DFT results

formula & system & theory & remark & final-state energy with products adsorbed, relative to reactants at infinite separation [eV] & ΔE, separated reactants → separated products [eV] & desorption energy of the gaseous by-product [eV] \\
\hline
methylated amorphous SiO2 (a model of SiOCH), with 2.8 Si-CH3 and 1.4 OH per nm², carrying the product of Mo(CO)6 → Mo(CO)5* + CO & reaction Mo(CO)5* + H2 → Mo(CO)4(H2)* + CO, A = 1.45 nm² per cell & rev-vdW-DF2//r²SCAN+rVV10 & not checked against measurements; one patch of a glass that a learned potential made; the slab may have a lower form & 1.00 & 1.22 & 0.22 \\